1. MoPd6Al (P4/mmm), W incorporated on the Mo sublattice (W_Mo), 1 in 4: rMS-RPBEl electronic DOS in a window of about ±0.4 eV centered on the Fermi energy 0.558 states/eV per atom, degree of spin polarisation around E_F 29.35 %, net magnetic moment of the simulation cell (spin only) 4.011 μB, maximum local spin moment 1.071 μB
2. La2BiO2 (I4/mmm), Ta substituting for Bi, 1 in 5: vdW-DF3-opt1 electronic DOS in a window of about ±0.4 eV centered on the Fermi energy 0.377 states/eV per atom
3. Ca4Al3Si (Pmm2), As incorporated on the Si sublattice (As_Si), 1 in 4: DFT-HSE06 electronic DOS in a window of about ±0.4 eV centered on the Fermi energy 0.406 states/eV per atom
4. Pt3Cu2Al10 (I4/mmm), neutral Al-on-Pt antisite (site 1 of 2), 30-atom cell: DFT-PBEsol electronic DOS in a window of about ±0.4 eV centered on the Fermi energy 0.333 states/eV per atom
5. Mn3AuN (Pm-3m), neutral B interstitial (B_i), 35-atom cell: DFT-r2SCAN (remark: not the ground state) electronic DOS in a window of about ±0.4 eV centered on the Fermi energy 0.280 states/eV per atom, degree of spin polarisation around E_F -25.35 %, net magnetic moment of the simulation cell (spin only) 74.75 μB, maximum local spin moment 3.495 μB
6. Fe6BGe2 (P-62m), neutral vacancy on the Fe sublattice (V_Fe) (13-fold site), 27-atom cell: DFT-HSE06 electronic DOS in a window of about ±0.4 eV centered on the Fermi energy 0.315 states/eV per atom, degree of spin polarisation around E_F -35.84 %, net magnetic moment of the simulation cell (spin only) 41.73 μB, maximum local spin moment 2.788 μB
7. Y3Zn2Al3 (Cmcm): HSEsol electronic DOS in a window of about ±0.4 eV centered on the Fermi energy 0.540 states/eV per atom
8. Ta8Ir (I4/mmm): DFT-r2SCAN electronic DOS in a window of about ±0.4 eV centered on the Fermi energy 0.888 states/eV per atom
9. In4NAs3 (Amm2): DFT-r2SCAN electronic DOS in a window of about ±0.4 eV centered on the Fermi energy 0.151 states/eV per atom
10. LaRh2P2 (P3221), neutral P on the Rh site (P_Rh) (site 2 of 2), 30-atom cell: DFT-HSE06 electronic DOS in a window of about ±0.4 eV centered on the Fermi energy 0.397 states/eV per atom
11. Ta2AlC MAX phase, Ir incorporated on the Ta sublattice (Ir_Ta), 1 in 16: DFT-r2SCAN electronic DOS in a window of about ±0.4 eV centered on the Fermi energy 0.339 states/eV per atom
12. Ti4O5 (I4/m): DFT-r2SCAN electronic DOS in a window of about ±0.4 eV centered on the Fermi energy 0.475 states/eV per atom
13. NbW4AlN6 (P3m1): BEEF-vdW electronic DOS in a window of about ±0.4 eV centered on the Fermi energy 0.600 states/eV per atom
14. Ag5In (R32), Mg substituting for In, 1 in 4: r²SCAN+D4+SOC (remark: doubtful) electronic DOS in a window of about ±0.4 eV centered on the Fermi energy 0.248 states/eV per atom
15. AgAl (Pmmn), neutral vacancy on the Ag sublattice (V_Ag), 32-atom cell: TPSS electronic DOS in a window of about ±0.4 eV centered on the Fermi energy 0.270 states/eV per atom
16. Mg14YSc (P4/mmm): r²SCAN+SOC electronic DOS in a window of about ±0.4 eV centered on the Fermi energy 0.482 states/eV per atom
17. A15 Ta3Au (Pm-3n), Pd incorporated on the Ta sublattice (Pd_Ta), 1 in 24: optB88-vdW electronic DOS in a window of about ±0.4 eV centered on the Fermi energy 0.986 states/eV per atom
18. ScFe5Ga7 (Cm), neutral Sc on the Ga site (Sc_Ga) (next to 5 Fe, 5 Ga and 2 Sc), 26-atom cell: r²SCAN+rVV10 electronic DOS in a window of about ±0.4 eV centered on the Fermi energy 0.453 states/eV per atom, degree of spin polarisation around E_F -14.12 %, net magnetic moment of the simulation cell (spin only) 21.03 μB, maximum local spin moment 2.679 μB
19. FeNiSnO4 (Imma), neutral Ni-on-Sn antisite, 28-atom cell: optPBE-vdW electronic DOS in a window of about ±0.4 eV centered on the Fermi energy 0.377 states/eV per atom, degree of spin polarisation around E_F -79.75 %, maximum local spin moment 3.653 μB
20. TaNb4 (I4/m), Mo substituting for Ta, 1 in 5: DFT-HSE06 electronic DOS in a window of about ±0.4 eV centered on the Fermi energy 1.124 states/eV per atom
21. ZrMnZn3Cu (R3m): DFT-r2SCAN electronic DOS in a window of about ±0.4 eV centered on the Fermi energy 0.568 states/eV per atom, degree of spin polarisation around E_F -76.41 %, modulus of rigidity (Hill average) 56.97 GPa, Young's modulus E in the Hill approximation 146.3 GPa, highest zone-center phonon frequency of the computed cell 313.7 1/cm, maximum local spin moment 3.613 μB
22. Ba2Sr3Ga5Sn (P-6m2), As incorporated on the Sn sublattice (As_Sn), 1 in 4: DFT-HSE06 (remark: doubtful) electronic DOS in a window of about ±0.4 eV centered on the Fermi energy 0.218 states/eV per atom
23. Pt6Al5In3Si (R3): DFT-HSE06 electronic DOS in a window of about ±0.4 eV centered on the Fermi energy 0.157 states/eV per atom, energy of mixing ΔE_mix (reference states: Pt6In8Si and Pt6Al8Si, both in space group R-3) 54.43 meV per atom
24. HfCu4Al (F-43m), neutral Hf on the Cu site (Hf_Cu), 48-atom cell: DFT-HSE06 electronic DOS in a window of about ±0.4 eV centered on the Fermi energy 0.364 states/eV per atom
25. MnCoZn2 (P4mm), neutral Co vacancy, 32-atom cell: optPBE-vdW electronic DOS in a window of about ±0.4 eV centered on the Fermi energy 0.774 states/eV per atom, degree of spin polarisation around E_F -12.78 %, net magnetic moment of the simulation cell (spin only) 3.376 μB, maximum local spin moment 3.223 μB
26. Sc4CNSe2 (P2/m): DFT-PBEsol electronic DOS in a window of about ±0.4 eV centered on the Fermi energy 0.273 states/eV per atom
27. NiAlGe (F-43m): DFT-HSE06 electronic DOS in a window of about ±0.4 eV centered on the Fermi energy 0.270 states/eV per atom
28. La3Rh2In2Ga (Amm2): DFT-HSE06 electronic DOS in a window of about ±0.4 eV centered on the Fermi energy 0.587 states/eV per atom, modulus of rigidity (Hill average) 23.19 GPa, Young's modulus E in the Hill approximation 61.72 GPa, highest zone-center phonon frequency of the computed cell 165.9 1/cm, energy of mixing ΔE_mix (reference states: La3Rh2In3 and La3Rh2Ga3, both in space group P-62m) -3.034 meV per atom, Hill-averaged Poisson ratio 0.331
29. TaW3SSe7 (Cm), neutral vacancy on the Se sublattice (V_Se) (site 2 of 7), 24-atom cell: r²SCAN+rVV10 (remark: doubtful: the average over energy may be far from the value at the Fermi level itself, and can even change the other way) electronic DOS in a window of about ±0.4 eV centered on the Fermi energy 0.123 states/eV per atom
30. Ti3Nb2Ru6Al (Pmm2), neutral Ti vacancy (next to 1 Al, 1 Nb, 8 Ru and 4 Ti), 24-atom cell: DFT-r2SCAN (remark: doubtful: the average over energy may be far from the value at the Fermi level itself, and can even change the other way) electronic DOS in a window of about ±0.4 eV centered on the Fermi energy 0.333 states/eV per atom
31. TaNb2Mo3 (Pmma): r²SCAN+SOC electronic DOS in a window of about ±0.4 eV centered on the Fermi energy 0.721 states/eV per atom
32. ZrTiGeSi3 (C2221): DFT-PBEsol electronic DOS in a window of about ±0.4 eV centered on the Fermi energy 0.376 states/eV per atom